DD-RSH-CAM+SOC gives Ca2LaTaO6 (#148) (external pressure of 5 GPa) a theoretical E_g of 6.69 eV.
OFR2 gives Cu2CaGeSe4 (#121) a formation energy from the elements of -0.65 eV per atom.
LDA gives PdPt2Te6 (R-3) a formation energy from the elements of -0.36 eV per atom.
HSE06 gives Hf4GaSnN2 (P-6m2) (remark: doubtful: it includes the strain energy of another functional's geometry) a formation energy from the elements of -1.11 eV per atom.
PET-MAD-S 1.6 (machine-learned potential) gives Nb2Pt (#140) (-0.8% (001) biaxial strain) a strain energy E_s of 2.407 meV per atom and an average in-plane normal stress (+ tensile, − compressive) of -2.668 GPa.
MS0 gives SnHfO3 (#167) a cell volume per atom of 13.5 A^3/atom.
EAM (force field) predicts that γ-titanium aluminide (#123) (under uniaxial strain of -2% in the [001] direction) has a cell volume per atom of 16.7 A^3/atom.
MACE-MPA-0+D3(BJ) (machine-learned potential) predicts that Sr2AlNbO6 (I4/m) (+1.2% uniaxial strain along [110]) has a cell volume per atom of 12.0 A^3/atom.